Computed values

Compound, Case, Functional, Remark, Ground-state q_Bader(Ti) [e], "Bader charge on core-ionised Ti, counting the hole's positive charge [e]"
bare TiN(100), "surface Ti atom (bonded to 5 N, and to O of the adsorbate; 0.1 Å below the adsorbate-free surface's top heavy atom) beside intact adsorbed HCOOH, coverage 0.86 per nm²", r2SCAN on r2SCAN+rVV10 geometries, "at best metastable, as a reacted form is lower", 1.89, 1.51